Simulation summary

crystal & symmetry & system & theory & calculated band-gap energy [eV] \\
\hline
ReSSe5Ti2 & Cm, no. 8 & lattice fixed to that of Mo2ReSSe5 & vdW-DF & 0.0 \\